Calculated properties

Within r²SCAN+rVV10, Ba2CaAs2 (P21/c) (remark: without LO-TO splitting) is found to have a top optical phonon of 248 cm⁻¹.
Within r²SCAN+U, MgNiAl4O8 (R3m) (remark: without LO-TO splitting) is found to have a top optical phonon of 778 cm⁻¹.
SrAg2 (Imma) was studied in r2SCAN (remark: without LO-TO splitting), where its top optical phonon equals 135 cm⁻¹.
SrBi2Al2O7 (R32) was studied in r2SCAN (remark: without LO-TO splitting), where its top optical phonon equals 926 cm⁻¹.